First-principles data

crystal  case  theory  remark  aluminum-27 A-tensor principal value closest to zero [MHz]  intermediate-magnitude principal value of the ²⁷Al hyperfine tensor [MHz]  principal ²⁷Al hyperfine coupling of largest magnitude [MHz]
wurtzite AlN  Ti substituting for Al adjacent to Li substituting for Al, charge -2, spin 1/2, about Cs symmetry, nucleus: Al with 4 N at 1.83 to 1.90 Å, 2.95 Å from the atom with the most spin, mean of 2 alike  HSE06  the isotropic part lacks core polarization  11.7  12.7  14.0
alpha-Al2O3  Zn substituting for Al adjacent to C substituting for Al, charge -1, spin 1/2, about C1 symmetry, nucleus: Al with 6 O at 1.76 to 2.22 Å, 3.21 Å from the atom with the most spin  HSE06  the isotropic part lacks core polarization  11.1  11.3  15.1